Computed values

When the etch step (*O)2Si(OH)2 + H2O(g) + H2O(g) → (*O)Si(OH)3 + *OH + H2O(g) (H2O breaking the Si-O back bond, with a second H2O as the proton's relay; once the site has reacted with 1 H2O) on OH-terminated α-cristobalite SiO₂(101) (4.9 single silanols/nm²) (surface area of 1.63 nm² per cell) is calculated with r²SCAN+rVV10, the Si-O distance at the transition state (a bond that the reaction forms) is 1.71 Å, the O-H distance at the transition state (a bond that the reaction forms, shorter of two) is 1.06 Å, the O-H distance at the transition state (a bond that the reaction forms, longer of two) is 1.47 Å, the O-H distance at the transition state (a bond that the reaction breaks, shorter of two) is 1.06 Å, the O-H distance at the transition state (a bond that the reaction breaks, longer of two) is 1.42 Å and the Si-O distance at the transition state (a bond that the reaction breaks) is 1.88 Å. We ran r²SCAN+rVV10 on the reaction SiMe2(C2H4CF3)(NMe2) → SiMe2(C2H4CF3)* + NMe2* (SiMe2(C2H4CF3)(NMe2) = (dimethylamino)dimethyl(3,3,3-trifluoropropyl)silane) on amorphous Al₂O₃ surface bearing 7.2 OH groups per nm² (A = 1.11 nm² per cell) (remark: crowded by its periodic images; one patch of a glass that a learned potential made; other bonds change too; the slab has a lower form) and found that its Si-O distance at the transition state (a bond that the reaction forms) is 1.83 Å, its N-Al distance at the transition state (a bond that the reaction forms) is 1.88 Å, its Si-N distance at the transition state (a bond that the reaction breaks) is 2.53 Å and its lower bound on the transition state's imaginary frequency is 89 cm-1. When the reaction SiPh(OMe)3 → SiPh(OMe)2* + OMe* (SiPh(OMe)3 = trimethoxy(phenyl)silane) on bare molybdenum(110) (A = 1.12 nm² per cell) is calculated with r²SCAN+rVV10 (remark: crowded by its periodic images), the Si-O distance at the transition state (a bond that the reaction breaks) is 2.12 Å, the lower bound on the transition state's imaginary frequency is 194 cm-1 and the zero-point correction to the transition-state energy (relative to the separated reactants) is -0.15 eV. We ran r²SCAN+rVV10 on the reaction O-SiMe2(NMe2)* + H2O → O-SiMe2(OH)* + HNMe2 (co-reactant's ligand exchange; following O-H* + SiMe2(NMe2)2 → O-SiMe2(NMe2)* + HNMe2; the grafted Si is bonded to one O of the surface) on hydroxylated m-HfO₂(1̄11) with 2.3 terminal and 2.3 bridging OH groups per nm² (A = 1.31 nm² per surface cell) and found that its Si-O distance at the transition state (a bond that the reaction forms) is 2.17 Å, its H-O distance at the transition state (a bond that the reaction forms) is 1.28 Å, its H-N distance at the transition state (a bond that the reaction forms) is 1.09 Å, its O-H distance at the transition state (a bond that the reaction breaks, shorter of two) is 1.15 Å, its O-H distance at the transition state (a bond that the reaction breaks, longer of two) is 1.52 Å and its Hf-N distance at the transition state (a bond that the reaction breaks) is 4.30 Å. When the reaction Si(nPr)(OMe)3 → Si(nPr)(OMe)2* + OMe* (Si(nPr)(OMe)3 = trimethoxy(propyl)silane) on bare tungsten(110) (A = 1.13 nm² per cell) is calculated with r²SCAN+rVV10, the Si-O distance at the transition state (a bond that the reaction breaks) is 2.58 Å and the lower bound on the transition state's imaginary frequency is 180 cm-1. We ran r²SCAN+rVV10 on the etch step (*Si)(*SiH)2SiH + H2O(g) + H2O(g) → (*Si)(*SiH)2Si(OH) + H2(g) + H2O(g) (H2O replacing H, with a second H2O as the proton's relay) on hydrogen-terminated silicon (110) with one Si-H bond per top-layer atom (simulation cell of 1.25 nm²) and found that its Si-O distance at the transition state (a bond that the reaction forms) is 1.79 Å, its O-H distance at the transition state (a bond that the reaction forms) is 1.10 Å, its H-H distance at the transition state (a bond that the reaction forms) is 1.14 Å, its O-H distance at the transition state (a bond that the reaction breaks, shorter of two) is 1.13 Å, its O-H distance at the transition state (a bond that the reaction breaks, longer of two) is 1.34 Å and its Si-H distance at the transition state (a bond that the reaction breaks) is 1.68 Å. We ran r²SCAN+rVV10 on the etch step (*N)2(*NH)SiF + H2O(g) + H2O(g) → (*N)2SiF(OH)···*NH2 + H2O(g) (H2O adding across the Si-N back bond (to *NH), with a second H2O as the proton's relay) on β-Si3N4(0001) with 6.0 NH2 and 6.0 NH per nm² (1.50 nm² cell) and found that its Si-O distance at the transition state (a bond that the reaction forms) is 2.54 Å, its O-H distance at the transition state (a bond that the reaction forms) is 1.06 Å, its N-H distance at the transition state (a bond that the reaction forms) is 1.03 Å, its O-H distance at the transition state (a bond that the reaction breaks, shorter of two) is 1.44 Å, its O-H distance at the transition state (a bond that the reaction breaks, longer of two) is 2.34 Å and its lower bound on the transition state's imaginary frequency is 130 cm-1. When the etch step (*Ge)(*GeH)(*Si)Si(OH) + H2O(g) + H2O(g) → (*Ge)(*GeH)Si(OH)2 + *SiH + H2O(g) (H2O breaking the Si-Si back bond, with a second H2O as the proton's relay) on Si0.5Ge0.5(100), with OH on each dimer's Si and H on its Ge, on alternate sides of the row (at the Si that starts bonded to O at 1.66, Si at 2.36, Ge at 2.40 and Ge at 2.47 Å, whose 2.36 Å bond breaks, 1.22 nm² cell) is calculated with r²SCAN+rVV10 (remark: one random arrangement of the alloy), the Si-O distance at the transition state (a bond that the reaction forms) is 1.71 Å, the O-H distance at the transition state (a bond that the reaction forms) is 1.01 Å, the Si-H distance at the transition state (a bond that the reaction forms) is 1.89 Å, the O-H distance at the transition state (a bond that the reaction breaks, shorter of two) is 1.14 Å, the O-H distance at the transition state (a bond that the reaction breaks, longer of two) is 1.59 Å and the Si-Si distance at the transition state (a bond that the reaction breaks) is 3.38 Å.